First-principles data

compound; case; functional; remark; result
(0001) face of beta-Si3N4 bearing 6.0 fluorine atoms and 6.0 NH per square nanometer; ligand transfer F* + SiCl2(CH3)2 → Cl* + SiFCl(CH3)2, which hands Cl to a top Si atom (originally bonded to 3 N and 1 F), surface unit cell of 1.50 nm²; transition-state theory on rev-vdW-DF2//r²SCAN+rVV10; r2SCAN+rVV10 missed its lab check on barriers; "log10(rate/s⁻¹) per free site, from the gas at 1 Torr and 150 °C -22.0; log10(rate/s⁻¹) per free site, from the gas at 1 Torr and 250 °C -17.8; log10(rate/s⁻¹) per free site, from the gas at 1 Torr and 350 °C -14.9; log10 of the unimolecular rate constant in s⁻¹ at 150 °C, adsorbed state to transition state -13.9; log10 of the unimolecular rate constant in s⁻¹ at 250 °C, adsorbed state to transition state -9.1; log10 of the unimolecular rate constant in s⁻¹ at 350 °C, adsorbed state to transition state -5.8"
AlN(0001) with H background coverage around the reaction site; "reaction H2(g) + C2H5* → H* + C2H6(g) (exchange with a surface group; the molecule's H atom bonds to the surface group's C atom, and the rest of the molecule stays on the surface) at a surface Al atom, H-covered to 0.75 monolayer, next to an H-covered Al, 1.00 nm² periodic surface cell"; transition-state theory on ωB97M-V//r²SCAN+rVV10; "not checked against measurements; a higher saddle may lie on the way"; "log10(rate/s⁻¹) per free site from the gas at 1 Torr, 1100 °C 1.4; log10(rate/s⁻¹) per free site from the gas at 1 Torr, 1350 °C 1.9; log10(rate/s⁻¹) per free site from the gas at 1 Torr, 1600 °C 2.2"
hydroxylated anatase TiO2(001) with 4.7×10¹⁴ cm⁻² terminal OH groups; "reaction O-TiF3* + H2O → O-TiF2(OH)* + HF (co-reactant's ligand exchange; following O-H* + TiF4 → O-TiF3* + HF; the grafted Ti is bonded to one O and one OH of the surface), surface cell area 1.28 nm²"; transition-state theory on rev-vdW-DF2//r²SCAN+rVV10; "r2SCAN+rVV10 missed its lab check on barriers; the products lie above the transition state"; "log10(rate/s⁻¹) per free site from the gas at 1 Torr, 100 °C -0.9; log10(rate/s⁻¹) per free site from the gas at 1 Torr, 200 °C -0.4; log10(rate/s⁻¹) per free site from the gas at 1 Torr, 300 °C -0.1; log10(rate/s⁻¹) per free site from the gas at 1 Torr, 400 °C 0.2; log10 of the rate coefficient in s⁻¹ for crossing the barrier out of the adsorbed state at 100 °C 3.1; log10 of the rate coefficient in s⁻¹ for crossing the barrier out of the adsorbed state at 200 °C 5.0"
Si0.5Ge0.5(100) terminated by Si(OH)–Ge(H) dimers, on alternate sides of the row; etch step (*GeH)(*Si)2Si(OH) + H2O(g) → (*GeH)(*Si)Si(OH)2 + *SiH (H2O breaking the Si-Si back bond), one Si whose initial neighbour distances are O 1.66, Si 2.35, Si 2.37, Ge 2.47 Å, in a 1.22 nm² cell; transition-state theory on ωB97M-V//r²SCAN+rVV10; "r2SCAN+rVV10 missed its lab check on barriers; one random arrangement of the alloy"; "log10(rate/s⁻¹) per free site, from the gas at 1 Torr and 25 °C -16.8; log10(rate/s⁻¹) per free site, from the gas at 1 Torr and 250 °C -8.9; log10(rate/s⁻¹) per free site, from the gas at 1 Torr and 600 °C -4.6; log10 of the unimolecular rate constant in s⁻¹ at 25 °C, adsorbed state to transition state -16.0; log10 of the unimolecular rate constant in s⁻¹ at 250 °C, adsorbed state to transition state -4.1; log10 of the unimolecular rate constant in s⁻¹ at 600 °C, adsorbed state to transition state 2.2"
(111) surface of silicon with one F atop every top-layer Si atom; "etch step (*Si)SiF3 + Cl(g) → *Si• + SiClF3(g) (Cl• breaking the last Si-Si back bond; once the site has reacted with 2 F2), surface unit cell of 1.15 nm²"; transition-state theory on HSE06-D3(BJ)//r²SCAN+rVV10 with a CCSD(T) cluster correction; "this method missed its lab check on barriers; an adsorbed atom starts beneath the surface; its electronic state is in doubt; semilocal DFT tends to lower or remove radicals' barriers; without the halogen atom's spin-orbit coupling"; "log10(rate/s⁻¹) per free site, from the gas at 1 Torr and 25 °C -2.1; log10(rate/s⁻¹) per free site, from the gas at 1 Torr and 250 °C 0.7; log10(rate/s⁻¹) per free site, from the gas at 1 Torr and 600 °C 2.2"
(11-20) face of 4H-SiC terminated by hydrogen; reaction AlCH3(g) + H* → AlH(CH3)* (insertion in a surface bond) at a surface Si atom, 1.07 nm² surface cell; transition-state theory on rev-vdW-DF2//r²SCAN+rVV10; not checked against measurements; "log10(r/s⁻¹) per free site from the gas at 1 Torr and 1100 °C 0.4; log10(r/s⁻¹) per free site from the gas at 1 Torr and 1350 °C 0.9; log10(r/s⁻¹) per free site from the gas at 1 Torr and 1600 °C 1.2; common logarithm of the rate coefficient in s⁻¹ for reaction from the adsorbed state at T = 1100 °C 8.0"
Ge(001)-(2×1):H surface, apart from the reacting sites; "reaction Si3H8(g) → Si2H5* + SiH3* (dissociative adsorption; Si2H5 goes to the Ge atom and SiH3 to the Sn atom) at the two atoms of one dimer (bare Ge and bare Sn), surface cell area 2.56 nm²"; transition-state theory on r²SCAN+rVV10; "this method missed its lab check on barriers; one fragment hasn't reached its own site"; "log10(rate/s⁻¹) per free site from the gas at 1 Torr, 300 °C 1.4; log10(rate/s⁻¹) per free site from the gas at 1 Torr, 400 °C 1.2; log10(rate/s⁻¹) per free site from the gas at 1 Torr, 500 °C 1.1; log10 of the rate coefficient in s⁻¹ for crossing the barrier out of the adsorbed state at 300 °C 8.3; log10 of the rate coefficient in s⁻¹ for crossing the barrier out of the adsorbed state at 400 °C 8.8; log10 of the rate coefficient in s⁻¹ for crossing the barrier out of the adsorbed state at 500 °C 9.2"
hydroxylated α-cristobalite SiO2(101) (single silanols, 4.9 OH/nm²); "reaction O-AlH2(NMe3)* + NH3 → O-AlH(NH2)(NMe3)* + H2 (co-reactant's ligand exchange; following O-H* + AlH3(NMe3) → O-AlH2(NMe3)* + H2; the grafted Al is bonded to one O of the surface), 1.63 nm² surface cell"; transition-state theory on RPBE//r²SCAN+rVV10; "r2SCAN+rVV10 missed its lab check on barriers; a barrierless path may exist"; "log10(r/s⁻¹) per free site from the gas at 1 Torr and 100 °C -4.0; log10(r/s⁻¹) per free site from the gas at 1 Torr and 200 °C -2.9; log10(r/s⁻¹) per free site from the gas at 1 Torr and 300 °C -2.2; log10(r/s⁻¹) per free site from the gas at 1 Torr and 400 °C -1.7; common logarithm of the rate coefficient in s⁻¹ for reaction from the adsorbed state at T = 100 °C 4.8"
uncovered GaN (10-10) crystal face; etch step CCl4(g) → CCl3 (on 2 Ga) + Cl (on 1 Ga), where the CCl3 is held only through its Cl, with no bond from its C to the surface (CCl4 breaking its C-Cl bond), 0.99 nm² supercell; transition-state theory on HSE06-D3(BJ)//r²SCAN+rVV10; "not checked against measurements; a structure isn't fully relaxed; the path was followed in a higher electronic state"; "log10(r/s⁻¹) for barrier crossing per vacant site from the gas at 1 Torr and 250 °C 2.8; log10(r/s⁻¹) for barrier crossing per vacant site from the gas at 1 Torr and 600 °C 2.6; common logarithm of the rate coefficient in s⁻¹ for crossing the barrier from the adsorbed state at 25 °C 1.0; common logarithm of the rate coefficient in s⁻¹ for crossing the barrier from the adsorbed state at 250 °C 6.1; common logarithm of the rate coefficient in s⁻¹ for crossing the barrier from the adsorbed state at 600 °C 8.8"
H/Ge(110); "reaction Si2Cl6(g) + H* → SiCl3* + SiHCl3(g) (exchange with a surface group; the two bonds swap partners) at a surface Ge atom, surface cell area 1.36 nm²"; transition-state theory on HSE06-D3(BJ)//r²SCAN+rVV10; not checked against measurements; "log10(rate/s⁻¹) per free site from the gas at 1 Torr, 300 °C -16.5; log10(rate/s⁻¹) per free site from the gas at 1 Torr, 400 °C -14.0; log10(rate/s⁻¹) per free site from the gas at 1 Torr, 500 °C -12.1; log10 of the rate coefficient in s⁻¹ for crossing the barrier out of the adsorbed state at 300 °C -8.5; log10 of the rate coefficient in s⁻¹ for crossing the barrier out of the adsorbed state at 400 °C -5.4; log10 of the rate coefficient in s⁻¹ for crossing the barrier out of the adsorbed state at 500 °C -3.2"
hydroxylated α-Al2O3(0001), with 15.3 bridging OH per nm²; reaction O-H* + SiBr4 → O-SiBr3* + HBr (first ligand exchange), 1.37 nm² surface cell; transition-state theory on HSE06-D3(BJ)//r²SCAN+rVV10; r2SCAN+rVV10 missed its lab check on barriers; "log10(r/s⁻¹) per free site from the gas at 1 Torr and 100 °C -2.9; log10(r/s⁻¹) per free site from the gas at 1 Torr and 200 °C -2.1; log10(r/s⁻¹) per free site from the gas at 1 Torr and 300 °C -1.6; log10(r/s⁻¹) per free site from the gas at 1 Torr and 400 °C -1.2; common logarithm of the rate coefficient in s⁻¹ for reaction from the adsorbed state at T = 100 °C 0.1; common logarithm of the rate coefficient in s⁻¹ for reaction from the adsorbed state at T = 200 °C 2.7"
β-ZrF4(100) carrying one extra ZrF4 formula unit; ligand transfer F* + HBr → Br* + HF, which hands Br to the added Zr atom (originally bonded to 6 F), surface unit cell of 1.54 nm²; transition-state theory on ωB97M-V//r²SCAN+rVV10; "r2SCAN+rVV10 missed its lab check on barriers; the products lie above the transition state"; "log10(rate/s⁻¹) per free site, from the gas at 1 Torr and 150 °C 1.7; log10(rate/s⁻¹) per free site, from the gas at 1 Torr and 250 °C 1.8; log10(rate/s⁻¹) per free site, from the gas at 1 Torr and 350 °C 1.8; log10 of the unimolecular rate constant in s⁻¹ at 150 °C, adsorbed state to transition state 8.2; log10 of the unimolecular rate constant in s⁻¹ at 250 °C, adsorbed state to transition state 9.1; log10 of the unimolecular rate constant in s⁻¹ at 350 °C, adsorbed state to transition state 9.7"
alpha-AlF3 (01-12) slab with one surplus AlF3 formula unit on the surface; ligand transfer F* + GeCl4 → Cl* + GeFCl3, which hands Cl to the added Al atom (originally bonded to 5 F), surface unit cell of 1.92 nm²; transition-state theory on HSE06-D3(BJ)//r²SCAN+rVV10; "r2SCAN+rVV10 missed its lab check on barriers; a higher saddle may lie on the way; a lower path may exist; the barrier may be largely the molecule's release from another site; the products lie above the transition state"; "log10(rate/s⁻¹) per free site, from the gas at 1 Torr and 150 °C -6.9; log10(rate/s⁻¹) per free site, from the gas at 1 Torr and 250 °C -5.2; log10(rate/s⁻¹) per free site, from the gas at 1 Torr and 350 °C -4.0; log10 of the unimolecular rate constant in s⁻¹ at 150 °C, adsorbed state to transition state -2.4; log10 of the unimolecular rate constant in s⁻¹ at 250 °C, adsorbed state to transition state 0.6; log10 of the unimolecular rate constant in s⁻¹ at 350 °C, adsorbed state to transition state 2.7"
clean (2×2)-reconstructed InN(0001) with indium adatoms; "reaction SiH2Cl2(g) → SiH2Cl* + Cl* (dissociative adsorption; SiH2Cl goes to the In adatom and Cl to the In rest atom) at an adatom and the nearest rest atom (bare In and bare In), surface cell area 1.30 nm²"; transition-state theory on rev-vdW-DF2//r²SCAN+rVV10; "r2SCAN+rVV10 missed its lab check on barriers; a lower path may exist; its electronic state is in doubt; the path was followed in a higher electronic state"; "log10(rate/s⁻¹) per free site from the gas at 1 Torr, 400 °C 0.3; log10(rate/s⁻¹) per free site from the gas at 1 Torr, 550 °C 0.6; log10(rate/s⁻¹) per free site from the gas at 1 Torr, 700 °C 0.8; log10 of the rate coefficient in s⁻¹ for crossing the barrier out of the adsorbed state at 400 °C 8.2; log10 of the rate coefficient in s⁻¹ for crossing the barrier out of the adsorbed state at 550 °C 8.9; log10 of the rate coefficient in s⁻¹ for crossing the barrier out of the adsorbed state at 700 °C 9.5"
clean Pt(111); reaction H2O → OH* + H* (dissociative adsorption), surface cell area 1.07 nm²; transition-state theory on r²SCAN+rVV10; "this method missed its lab check on barriers; its electronic state is in doubt"; "log10(rate/s⁻¹) per free site from the gas at 1 Torr, 100 °C -2.0; log10(rate/s⁻¹) per free site from the gas at 1 Torr, 200 °C -1.1; log10(rate/s⁻¹) per free site from the gas at 1 Torr, 300 °C -0.5; log10(rate/s⁻¹) per free site from the gas at 1 Torr, 400 °C 0.0; log10 of the rate coefficient in s⁻¹ for crossing the barrier out of the adsorbed state at 100 °C 1.2; log10 of the rate coefficient in s⁻¹ for crossing the barrier out of the adsorbed state at 200 °C 3.4"
hydroxylated monoclinic HfO2(-111), with 2.3 terminal OH and 2.3 bridging OH per nm²; reaction O-H* + SiH3Cl → O-SiH3* + HCl (first ligand exchange), 1.31 nm² cell; transition-state theory on rev-vdW-DF2//r²SCAN+rVV10; "r2SCAN+rVV10 missed its lab check on barriers; a higher saddle may lie on the way; a lower path may exist; other bonds change too"; "log10(r/s⁻¹) per free site from the gas at 1 Torr and 200 °C 0.4; log10(r/s⁻¹) per free site from the gas at 1 Torr and 300 °C 0.7; log10(r/s⁻¹) per free site from the gas at 1 Torr and 400 °C 1.0; common logarithm of the rate coefficient in s⁻¹ for reaction from the adsorbed state at T = 100 °C -2.3; common logarithm of the rate coefficient in s⁻¹ for reaction from the adsorbed state at T = 200 °C 1.3; common logarithm of the rate coefficient in s⁻¹ for reaction from the adsorbed state at T = 300 °C 3.7"